[rev-vdW-DF2] beta-gallium monoselenide (P6_3/mmc), Mo substituting for Ga, 1 in 16 (remark: doubtful): substitution energy = 3.07 eV
[PBEsol] Cu2GaAlTe4 (I-4), Ge substituting for Al, 1 in 4: substitution energy = 1.39 eV
[SevenNet-l3i5 (machine-learned potential)] VPt3 (Pm-3m), Sc substituting for Pt, 1 in 24: substitution energy = -1.86 eV
[r2SCAN] Fr2RbGaF6 (Fm-3m), Ge substituting for Ga, 1 in 4: substitution energy = 3.33 eV
[optPBE-vdW] Fe2CoAl4 (I4/mmm), In substituting for Al, 1 in 16 (remark: doubtful: it includes the strain energy of another functional's geometry): substitution energy = 1.63 eV
[r²SCAN+SOC] lead diselenide (I4/mcm), Cl substituting for Se, 1 in 16: substitution energy = -0.38 eV
[PBEsol] V4NiGaC2 (P-6m2), Al substituting for Ga, 1 in 4: substitution energy = 0.08 eV
[HSE06] Ag2HgSiS4 (Pmn2_1), Au substituting for Hg, 1 in 4: substitution energy = 1.68 eV
[PBEsol] Mn2CoGe (F-43m), Re substituting for Ge, 1 in 8 (remark: doubtful): substitution energy = 1.00 eV
[OFR2] Ti4TaV3C4 (R3m), Mg substituting for Ti (site 2 of 2), 1 in 8 (remark: doubtful: it includes the strain energy of another functional's geometry): substitution energy = 1.79 eV
[PBEsol] TiV3O8 (P1), Fe substituting for vanadium (site 1 of 3), 1 in 9 (remark: doubtful: it relaxed to a cell whose proportions differ from the given one's by over 8%): substitution energy = 3.39 eV
[r2SCAN] Ga3AlAs2Sb2 (Pm), In substituting for Ga (site 3 of 3), 1 in 12: substitution energy = 0.38 eV
[SCAN] rutile iridium(IV) oxide, Pb substituting for Ir, 1 in 8 (remark: doubtful: it includes the strain energy of another functional's geometry): substitution energy = 0.83 eV
[r²SCAN+D3(BJ)-ATM] YScN2 (R3m), Si substituting for N (site 8 of 8), 1 in 24 (remark: doubtful: it includes the strain energy of another functional's geometry): substitution energy = 6.55 eV
[r²SCAN+D3(BJ)] rhombohedral double perovskite Ba2BiTaO6, La substituting for Ba, 1 in 8: substitution energy = 0.24 eV
[PBEsol] LiNbO3-type ZnSnO3 (R3c), W substituting for Zn, 1 in 8: substitution energy = 2.42 eV
[r²SCAN+D3(BJ)] 4Hc-tantalum(IV) selenide, Na substituting for Ta (site 1 of 2), 1 in 12 (remark: doubtful: a label or description may not fit the structure that was computed): substitution energy = 2.01 eV
[PET-MAD-S 1.6 (machine-learned potential)] rock-salt ScS (Fm-3m), Ga substituting for Sc, 1 in 16: substitution energy = 3.35 eV
[PET-OMat-S (machine-learned potential)] Ni9ZnSb2 (P4/mmm), Ga substituting for Zn, 1 in 4: substitution energy = -0.66 eV
[r2SCAN] GdOs2Si2 (I4/mmm), Mo substituting for Os, 1 in 10: substitution energy = 1.20 eV
[PET-OMat-S (machine-learned potential)] BaPtGe3 (I4mm), Pd substituting for Pt, 1 in 5: substitution energy = 0.36 eV
[r2SCAN] Ca2IrSn8 (P4/mmm), Sr substituting for Ca, 1 in 8: substitution energy = -0.10 eV
[r²SCAN+SOC] Pb4SnS2Se3 (R3m), Cl substituting for Se (site 3 of 3), 1 in 12 (remark: doubtful: it includes the strain energy of another functional's geometry): substitution energy = -0.48 eV
[r2SCAN] TiSn4S2Se8 (P3m1), Cl substituting for S (site 2 of 2), 1 in 6 (remark: doubtful: it includes the strain energy of another functional's geometry): substitution energy = -0.23 eV